Within r2SCAN+rVV10, Bi1 Ca2 Mn1 Se4 [P4/mmm] (wavelength: 633, thickness: 10) is found to have an average 700–1350 nm optical absorption per particle volume for a small spherical nanoparticle in water of 31.8 μm² per μm³ and a ⟨ε_2^inter⟩ (λ = 800–2500 nm) of 1.7.